DFT results

Crystal  Space group  Theory  Result
Y$_2$Ru$_2$Sn$_2$C  C2/m, No. 12  r2SCAN  number of electrons in occupied 5p states per Sn atom 2.9; occupied Sn 5p band center relative to the Fermi level -2.98 eV; number of electrons in occupied 2p states per C atom 3.0; occupied C 2p band center relative to the Fermi level -4.65 eV
ZrPdPtAu  I$\bar{4}$m2, No. 119  r2SCAN  N(E$_F$) with SOC 0.32 per eV per atom
Ba$_4$PNI$_2$  P2/m, No. 10  r2SCAN+rVV10  electron m* (∥ b) 0.36 m₀; m$_e$* at 3° from [101] 0.40 m₀; m$_e$* at 4° from [10$\bar{1}$] 2.0 m₀
Ba$_4$Au  Cm, No. 8  r2SCAN  magnetisation μ$_{0M}$ 0.019 T; spin polarisation at the Fermi level 32 %
La8P3Te4Se  R-3m  r2SCAN+rVV10  number of electrons in occupied 5d states per La atom 2.1; number of electrons in occupied 4f states per La atom 0.2; occupied La 4f band center relative to the Fermi level -2.30 eV; number of electrons in occupied 3p states per P atom 3.8; occupied P 3p band center relative to the Fermi level -2.70 eV; number of electrons in occupied 5s states per Te atom 1.6
Cs$_2$MnSe$_2$  Ibam, No. 72  r2SCAN+rVV10  energy above the ground-state hull 0.0 meV atom⁻¹; cohesive energy 3.40 eV/atom; density 4.47 g cm⁻³
RbScInTe3  P21/m  r2SCAN+rVV10  formation energy per atom -1.07 eV/atom
MnRhO$_4$  P2$_1$/c, No. 14  r2SCAN+U  N(E$_F$) 0.11 per eV per atom
ordered Sr$_{0.5}$Ca$_{0.5}$Si$_2$  I$\bar{4}$m2, No. 119  r2SCAN  reflectance trough wavelength 490 nm; reflectivity at the bottom of the spectral dip 37 %
SrZnAsO  P$\bar{3}$m1, No. 164  r2SCAN  energy separation between the two highest valence bands 0.00 eV
VRh$_2$Pt$_8$  C2/m, No. 12  r2SCAN  orbital-resolved DOS at E$_F$ for V 3d (eV⁻¹ per V atom) 1.23; orbital-resolved DOS at E$_F$ for Rh 4d (eV⁻¹ per Rh atom) 1.55; orbital-resolved DOS at E$_F$ for Pt 5d (eV⁻¹ per Pt atom) 0.91
Hf$_{13}$S$_{24}$  P$\bar{1}$, No. 2  r2SCAN  atomic volume 22.3 Å^3/atom
Ag$_5$Au$_4$Zn$_2$  P2/m, No. 10  r2SCAN  ε′(633 nm) -16; imaginary part of the relative permittivity at 633 nm 9.0
C12H15N3S2  Cc  r2SCAN+rVV10  elastic stiffness constant C$_{46}$ 2.9 GPa
Zr$_5$Sn$_3$S  P6$_3$/mcm, No. 193  r2SCAN  Sn-site V$_{zz}$ 13.2 ×10²¹ V/m²; EFG asymmetry parameter η at the Sn site 0.72; S-site V$_{zz}$ -3.18 ×10²¹ V/m²; EFG asymmetry parameter η at the S site 0.00; magnitude of the S quadrupole coupling constant 5.34 MHz; frequency of the uppermost S NQR line 2.67 MHz
Y2Pd4ZnSi3  P-4m2  r2SCAN  mean Y Bader volume 15.4 Å^3; mean Pd Bader volume 20.6 Å^3; mean Zn Bader volume 13.5 Å^3; mean Si Bader volume 15.4 Å^3